First-principles data

V3Rh on InP(110)
functional: r2SCAN with HSE06 band edges
remark: this method failed its lab check
electron barrier: 0.24 eV
hole barrier: 1.09 eV

ZnTe(110) covered by Nb
functional: r2SCAN with HSE06 band edges
remark: this method failed a lab check: a barrier's change between two contacts on one III–V crystal; this method failed a lab check: a barrier's change between two nitrides or other such compounds on Si or Ge
electron barrier: 0.93 eV
hole barrier: 1.03 eV

β-Ga2O3(100) covered by YSe
functional: r2SCAN with HSE06 band edges
remark: this method failed its lab check
electron barrier: 0.26 eV
hole barrier: 3.93 eV

single-layer WSe2/RuAl(110)
functional: r2SCAN+rVV10 with HSE06 band edges
remark: this method failed a lab check: a barrier's change between two contacts, against spectra
electron barrier: 0.849 eV
hole barrier: 0.90 eV